Simulation summary

Task: estimate the HSE06 on r2SCAN geometries result for a Zn atom (bonded to 4 O; 3.94 Å from the defect) at an O vacancy holding one H (charge -1; as H on metal; the missing O was bonded to 1 In, 2 Ga and 1 Zn; nearest metals Zn at 1.6 Å, In at 2.0 Å, Ga at 2.3 Å, In at 3.2 Å and Ga at 3.4 Å) in low-density amorphous InGaZnO4 (5.24 g/cm³) (remark: such values missed their lab check; a learned potential made the glass; it may ionize in a larger cell; metals trap two of the electrons, and in HSE06 such forms are almost never as stable as charge +1).
Answer: ⁶⁷Zn quadrupole coupling C_Q (eQV_zz/h) 23.2 MHz